DFT results

formula; case; theory; remark; molecular adsorption energy (negative if bound) [eV]
clean W(110) surface; N,N-dimethylaniline adsorbed, 1.13 nm² surface unit cell; r2SCAN+rVV10; -; -3.79
amorphous SiO2 surface bearing 4.1 OH groups per nm²; "bis(ethylcyclopentadienyl)ruthenium adsorbed on a full inhibitor layer of 1,3-diisopropylimidazol-2-ylidene (bound by IiPr + H* → C9H17N2*; 0.7 per nm²), 1.45 nm² surface unit cell"; optB88-vdW//r2SCAN+rVV10; "not checked against measurements; one patch of a glass that a learned potential made; the slab has a lower form"; -1.16
(0001) surface of β-Si3N4 bearing 6.0 Si-H bonds and 6.0 NH groups per square nanometer; butanethiol adsorbed, 1.50 nm² surface unit cell; r2SCAN+rVV10; not checked against measurements; -0.56
amorphous Al2O3 surface bearing 7.2 OH groups per nm²; "Mo(CO)6 adsorbed on a full inhibitor layer of HCOOH (bound by HCOOH + OH* → CHO2* + H2O; 4.5 per nm²), 1.11 nm² surface unit cell"; HSE06-D3(BJ)//r2SCAN+rVV10; "not checked against measurements; one patch of a glass that a learned potential made; the slab has a lower form"; -0.65
clean Ru(0001) surface; "(2,4-dimethylpentadienyl)(ethylcyclopentadienyl)ruthenium adsorbed on a full inhibitor layer of (dimethylamino)trimethylsilane (bound by SiMe3(NMe2) → SiC5H14N* + ½ H2; 1.9 per nm²), 1.57 nm² surface unit cell"; rev-vdW-DF2//r2SCAN+rVV10; not checked against measurements; -0.61
pristine TiN(100); p-toluidine adsorbed, 1.16 nm² surface unit cell; RPBE//r2SCAN+rVV10; not checked against measurements; 0.29
amorphous HfO2 surface bearing 6.7 OH groups per nm²; "tetrakis(dimethylamido)hafnium adsorbed on a full inhibitor layer of bis(dimethylamino)dimethylsilane (bound by SiMe2(NMe2)2 + H* → SiC4H12N* + C2H7N; 1.7 per nm²), less one molecule per cell,, 1.19 nm² surface unit cell"; rev-vdW-DF2//r2SCAN+rVV10; "not checked against measurements; one patch of a glass that a learned potential made"; -1.22
amorphous TiO2 surface bearing 4.1 OH groups per nm²; "H2 adsorbed on a full inhibitor layer of 3-hexyne (bound by hexyne + H* → C6H11*; 2.7 per nm²), 1.46 nm² surface unit cell"; rev-vdW-DF2//r2SCAN+rVV10; "r2SCAN+rVV10 missed its lab check on layers' densities and losses; one patch of a glass that a learned potential made"; -0.08
clean Cu(111) surface; "RuO4 adsorbed on a full inhibitor layer of butylamine (bound by BuNH2 → C4H10N* + ½ H2; 6.1 per nm²), less one molecule per cell,, 1.48 nm² surface unit cell"; r2SCAN+rVV10; not checked against measurements; -3.59
clean Mo(110) surface; "tricarbonyl(trimethylenemethane)ruthenium adsorbed on a full inhibitor layer of ethanol (bound by EtOH → C2H5O* + ½ H2; 5.9 per nm²), 1.54 nm² surface unit cell"; r2SCAN+rVV10; "not checked against measurements; it binds more strongly between the inhibitors"; -0.48
clean Pt(111) surface; "HfCl4 adsorbed on a full inhibitor layer of butanethiol (bound by BuSH → C4H9S* + ½ H2; 5.4 per nm²), less one molecule per cell,, 1.67 nm² surface unit cell"; rev-vdW-DF2//r2SCAN+rVV10; not checked against measurements; -0.35